CsLaGeSe4 (P21) was studied in r2SCAN+rVV10, where its barycentre of the filled part of the Ge 4s band referenced to the valence band edge Ev equals -9.31 eV, its number of electrons in occupied 4p states per Ge atom equals 2.3, its number of electrons in occupied 4p states per Se atom equals 4.6 and its barycentre of the filled part of the Se 4p band referenced to the valence band edge Ev equals -1.71 eV.